| crystal | space group | case | experiment | method | remark | result |
|---|---|---|---|---|---|---|
| gallium antimonide | - | Te dopant on a Sb site (Te_Sb), charge +1, no free-carrier scattering, 1e20 defects/cm³ | - | HSE06 (partly with r2SCAN force constants) + T-matrix and Boltzmann transport | the same calculation in r2SCAN missed its lab check on dopants that give free carriers; the defect's scattering is probably a little low | phonon thermal conductivity at room temperature with defect-induced force-constant changes but no mass difference 36.5 W/m·K |
| platinum silicide | Pnma | (101)-oriented surface, outer planes as cut: Si/Pt2/Pt/Pt at depths of 0.0/0.2/1.7/1.8 Å, axes: 5.7 × 3.6 × 6.0 Å | PtSi (Pnma): work function 4.97 eV | RPBE//rev-vdW-DF2 | not checked against measurements | work function Φ 4.61 eV |
| alpha-quartz silicon dioxide | P3₂21 | Ir dopant on a Si site (Ir_Si) | - | DD-RSH-CAM | spin-orbit coupling matters here, and is left out; less sure for a partly filled d or f shell; the carriers may be the host's own; a charge may not be stable; the host's gap may be too wide | charge-state transition level (+2/+1) referenced to the VBM 1.42 eV; charge-state transition level (+2/+1) under the CBM 9.50 eV |
| Se(SiMe3)2 adsorbed on hydroxylated α-Al2O3(0001), with 15.3 bridging OH per nm² | - | coverage 0.73 per nm², intact | - | r2SCAN+rVV10 | - | net QTAIM charge of the adsorbate 0.03 e; VL shift upon adsorption -0.17 eV |